According to r2SCAN meta-GGA, a Zn atom (bonded to 4 O; 3.59 Å from the defect) at an O vacancy (charge +2; the missing O was bonded to 2 In, 1 Ga and 1 Zn; nearest metals Ga at 2.1 Å, In at 2.2 Å, In at 2.7 Å, Zn at 2.9 Å and Ga at 3.1 Å) in a-InGaZnO<sub>4</sub> at a low density of 4.75 g/cm³ (remark: such values missed their lab check; a learned potential made the glass; includes a lasting rearrangement of the glass) has a quadrupole coupling C_Q of ⁶⁷Zn of -17.5 MHz and a field-gradient asymmetry η of 0.87.